Within MACE-MPA-0 (machine-learned potential), CuBa2Fe2N3 (space group C2/c) (remark: without LO-TO splitting) is found to have a top zone-centre optical mode of 512 cm⁻¹.

Pd2Pt2Co (space group I4/mmm, #139) was studied in PBEsol (remark: without LO-TO splitting), where its top zone-centre optical mode equals 253 cm⁻¹.

Ni3Ru (space group Pm-3m, #221) was studied in WC (remark: without LO-TO splitting), where its top zone-centre optical mode equals 240 cm⁻¹.

Within PBEsol, CuCa8 (space group Fm-3m, #225) (remark: without LO-TO splitting) is found to have a top zone-centre optical mode of 193 cm⁻¹.

Within SevenNet-l3i5 (machine-learned potential), NbCo2Ge2 (space group P4/mbm, #127) (remark: without LO-TO splitting) is found to have a top zone-centre optical mode of 295 cm⁻¹.

CaTiS3 (space group Pm-3m) was studied in LDA (remark: without LO-TO splitting), where its top zone-centre optical mode equals 402 cm⁻¹.

IrKCs2O6 (space group Fm-3m, #225) was studied in PBEsol (remark: without LO-TO splitting), where its top zone-centre optical mode equals 777 cm⁻¹.

Within SevenNet-0 (machine-learned potential), KLiCdS2 (space group C2/m) (remark: without LO-TO splitting) is found to have a top zone-centre optical mode of 335 cm⁻¹.

VMnLi4As3O12 (space group P1, #1) was studied in SOGGA (remark: without LO-TO splitting), where its top zone-centre optical mode equals 874 cm⁻¹.

HgCd4S2Te3 (space group R3m) was studied in PET-OMAD-S (machine-learned potential) (remark: without LO-TO splitting), where its top zone-centre optical mode equals 274 cm⁻¹.

AuCu2Ag (space group P4/mmm) was studied in PET-OMat-S (machine-learned potential) (remark: without LO-TO splitting), where its top zone-centre optical mode equals 194 cm⁻¹.

Within PBEsol, In3LiSb2Te2 (space group P-4m2, #115) (remark: without LO-TO splitting) is found to have a top zone-centre optical mode of 331 cm⁻¹.

Within SevenNet-l3i5 (machine-learned potential), NbCu (space group Pm-3m, #221) (in the CuHf lattice) (remark: without LO-TO splitting) is found to have a top zone-centre optical mode of 124 cm⁻¹.

Within PET-OMat-S (machine-learned potential), Mo5Mn4Nb (space group P4/mmm, #123) (remark: without LO-TO splitting) is found to have a top zone-centre optical mode of 244 cm⁻¹.

Mg4Ir3 (space group R-3m, #166) was studied in HSE06 (remark: doubtful: it relaxed to a cell whose proportions differ from the given one's by over 8%; without LO-TO splitting), where its top zone-centre optical mode equals 332 cm⁻¹.

Within r2SCAN, Mo3Hf2Ta3C8 (space group P2/m) (remark: without LO-TO splitting) is found to have a top zone-centre optical mode of 707 cm⁻¹.